{"compound": "La4As3Te", "space_group": "Pmmm", "method": "r2SCAN+rVV10", "average QTAIM atomic volume of La [Å³]": 23.4, "average QTAIM atomic volume of As [Å³]": 36.6, "average QTAIM atomic volume of Te [Å³]": 40.3}
{"compound": "BaPtCuAl", "space_group": "R3m", "method": "r²SCAN", "real part of the dielectric constant at a wavelength of 633 nm": -6.9, "imaginary part of the dielectric function at 633 nm": 9.5}